amorphous Ga-Zn oxide (Ga:Zn = 5:1), O atom (bonded to 3 Ga and 1 Zn at 1.88 to 2.33 Å), defect-free, quenched sample 4
functional: r²SCAN
remark: such values missed their lab check; a learned potential made the glass
¹⁷O quadrupole coupling C_Q (eQV_zz/h): 3.65 MHz
electric field gradient asymmetry parameter: 0.44

a-InGaZnO (In:Ga:Zn = 1:4:1), O atom (bonded to 2 Ga and 2 Zn; 2.60 Å from the defect) at interstitial H (charge -1; as H on metal; nearest metals Ga at 1.6 Å, Zn at 1.8 Å, Ga at 2.8 Å, Ga at 2.9 Å and Ga at 3.0 Å)
functional: LAK on r2SCAN geometries
remark: such values missed their lab check; a learned potential made the glass; usually not the lowest form at this charge
¹⁷O quadrupole coupling C_Q (eQV_zz/h): 3.81 MHz

amorphous In-Ga-Zn oxide (In:Ga:Zn = 2:3:1), O atom (bonded to 2 In and 1 Ga; 3.86 Å from the defect) at an O vacancy holding two H (charge 0; as two H on metals; the missing O was bonded to 1 In and 2 Ga; nearest metals Ga at 1.8 Å, In at 2.2 Å, Ga at 2.4 Å, Ga at 3.4 Å and Ga at 3.8 Å)
functional: LAK on r2SCAN geometries
remark: such values missed their lab check; a learned potential made the glass
¹⁷O quadrupole coupling C_Q (eQV_zz/h): 4.60 MHz

amorphous In2O3, O atom (bonded to 4 In; 3.65 Å from the defect) at interstitial H (charge -1; as H on metal; nearest metals In at 1.8 Å, In at 2.0 Å, In at 3.1 Å, In at 3.2 Å and In at 3.2 Å)
functional: HSE06 on r2SCAN geometries
remark: such values missed their lab check; a learned potential made the glass; usually not the lowest form at this charge
¹⁷O quadrupole coupling C_Q (eQV_zz/h): 2.62 MHz

a-InGaZnO (In:Ga:Zn = 2:1:2), O atom (bonded to 1 In and 3 Zn; 3.30 Å from the defect) at interstitial H (charge -1; as a hydroxyl; nearest metals Zn at 2.6 Å, In at 2.6 Å, In at 2.9 Å, In at 2.9 Å and In at 3.0 Å)
functional: LAK on r2SCAN geometries
remark: such values missed their lab check; a learned potential made the glass; it may ionize in a larger cell; metals trap two of the electrons, and in HSE06 such forms are almost never as stable as charge +1
¹⁷O quadrupole coupling C_Q (eQV_zz/h): 1.41 MHz

amorphous In-Ga oxide (In:Ga = 3:1), O atom (bonded to 4 In; 2.76 Å from the defect) at an O vacancy (charge +2; the missing O was bonded to 2 In and 2 Ga; nearest metals Ga at 2.0 Å, Ga at 2.1 Å, In at 2.6 Å, In at 2.7 Å and In at 3.6 Å)
functional: r²SCAN
remark: such values missed their lab check; a learned potential made the glass
¹⁷O quadrupole coupling C_Q (eQV_zz/h): 1.94 MHz
electric field gradient asymmetry parameter: 0.42

amorphous In-Ga oxide (In:Ga = 2:1), O atom (bonded to 4 In at 2.07 to 2.28 Å), defect-free, quenched sample 6
functional: HSE06 on r2SCAN geometries
remark: such values missed their lab check; a learned potential made the glass
¹⁷O quadrupole coupling C_Q (eQV_zz/h): -3.31 MHz

amorphous oxide of Ga and Zn in the atomic ratio 1:2, O atom (bonded to 1 Ga and 3 Zn at 1.84 to 2.09 Å) (the higher in coupling of 2 such), defect-free, quenched sample 3
functional: r²SCAN
remark: such values missed their lab check; a learned potential made the glass
¹⁷O quadrupole coupling C_Q (eQV_zz/h): 3.08 MHz
electric field gradient asymmetry parameter: 0.62

a-InGaZnO (In:Ga:Zn = 1:2:1), O atom (neighbours Ga at 1.82 Å (which has 4 O), Zn at 1.95 Å (3 O), Ga at 2.07 Å (6 O); 2.59 Å from the defect) at interstitial H (charge -1; as H on metal; nearest metals Ga at 1.6 Å, Zn at 2.2 Å, Zn at 2.6 Å, Ga at 3.1 Å and Ga at 3.2 Å)
functional: HSE06 on r2SCAN geometries
remark: such values missed their lab check; a learned potential made the glass; usually not the lowest form at this charge; includes a lasting rearrangement of the glass
¹⁷O quadrupole coupling C_Q (eQV_zz/h): 5.60 MHz
electric field gradient asymmetry parameter: 0.67

amorphous oxide of In and Zn in the atomic ratio 1:1, O atom (bonded to 4 In; 3.34 Å from the defect) at an O vacancy with one H 2.3 Å away (charge -1; as H on metal; the missing O was bonded to 1 In and 3 Zn; the metals nearest to the vacant site are In at 1.5 Å, Zn at 1.7 Å, Zn at 1.9 Å, Zn at 2.4 Å and Zn at 3.4 Å)
functional: HSE06 on r2SCAN geometries
remark: such values missed their lab check; a learned potential made the glass; it may ionize in a larger cell; metals trap two of the electrons, and in HSE06 such forms are almost never as stable as charge +1
¹⁷O quadrupole coupling C_Q (eQV_zz/h): -2.20 MHz

amorphous In-Ga oxide (In:Ga = 1:1), O atom (bonded to 3 In and 1 Ga; 3.21 Å from the defect) at an O vacancy holding one H (charge +1; as H on metal; the missing O was bonded to 2 In and 2 Ga; nearest metals Ga at 1.6 Å, In at 2.2 Å, In at 2.3 Å, Ga at 2.6 Å and Ga at 3.6 Å)
functional: HSE06 on r2SCAN geometries
remark: such values missed their lab check; a learned potential made the glass
¹⁷O quadrupole coupling C_Q (eQV_zz/h): -2.98 MHz

amorphous oxide of In and Zn in the atomic ratio 1:2, O atom (bonded to 4 Zn; 2.83 Å from the defect) at an O vacancy holding one H (charge -1; as H on metal; the missing O was bonded to 4 Zn; nearest metals Zn at 1.7 Å, Zn at 1.7 Å, Zn at 1.9 Å, Zn at 2.3 Å and Zn at 3.2 Å)
functional: r²SCAN
remark: such values missed their lab check; a learned potential made the glass; it may ionize in a larger cell; metals trap two of the electrons, and in HSE06 such forms are almost never as stable as charge +1
¹⁷O quadrupole coupling C_Q (eQV_zz/h): 4.75 MHz
electric field gradient asymmetry parameter: 0.55